Computed values

We ran MS1 on Hf2Zr2TiO10 in R3m (remark: doubtful: it includes the strain energy of another functional's geometry) and found that its heat of formation is -3.44 eV atom⁻¹.